First-principles data

- LaIrSiP (space group P4/nmm, No. 129): r2SCAN meta-GGA incompressibility 114 GPa
- SrHg2In2 (space group I4/mmm): r2SCAN meta-GGA incompressibility 45 GPa
- orthorhombic PdSe2 (space group Pbca, No. 61): r²SCAN+rVV10 incompressibility 46 GPa
- Dy3GaS6 (space group Cmc21, No. 36): r2SCAN meta-GGA incompressibility 71 GPa
- La3Ag2Al (space group P4/mmm): r2SCAN meta-GGA incompressibility 53 GPa
- Fe2ZnC (space group R3m, No. 160): r2SCAN meta-GGA incompressibility 171 GPa
- LaNi2RuGa4 (space group R-3m, No. 166): r2SCAN meta-GGA incompressibility 113 GPa
- HfZrV4 (space group F222): r2SCAN meta-GGA incompressibility 114 GPa
- C32H22Cd2N6O14 (space group P-1, No. 2): r²SCAN+rVV10 incompressibility 16 GPa
- SrCaMg2 (space group P4/mmm): r2SCAN meta-GGA incompressibility 23 GPa
- La4Pd3Ag (space group Pmm2): r2SCAN meta-GGA incompressibility 65 GPa
- BaTa2S6 (space group C2/m, No. 12): r²SCAN+rVV10 incompressibility 43 GPa
- Ca2Ir2ZnIn3 (space group Cm, No. 8): r2SCAN meta-GGA incompressibility 69 GPa
- Ba2Ni2Sn2N (space group C2/m): r2SCAN meta-GGA incompressibility 47 GPa
- sulphotsumoite (Bi3Te2S): r²SCAN+rVV10 incompressibility 32 GPa
- InSbSe2 (space group R-3m, No. 166): r²SCAN+rVV10 incompressibility 45 GPa
- LiSi2N3 (space group Cmc21, No. 36): r2SCAN meta-GGA incompressibility 169 GPa
- Ni3Au2Al2 (space group R-3m, No. 166): r2SCAN meta-GGA incompressibility 156 GPa
- doubly ordered perovskite NaYNiWO6: r²SCAN+U incompressibility 150 GPa
- Sr2LaCoMnO7 (space group Cm, No. 8): r²SCAN+U incompressibility 151 GPa
- ScAgInSn (space group Pmmm, No. 47): r2SCAN meta-GGA incompressibility 77 GPa
- Dy2Al3Ge4 (space group Cmce): r2SCAN meta-GGA incompressibility 83 GPa
- Ba6Rh2Pd (space group P-31m, No. 162): r2SCAN meta-GGA incompressibility 21 GPa
- Ca2Ag4Ga3Al (space group P-4m2): r2SCAN meta-GGA incompressibility 70 GPa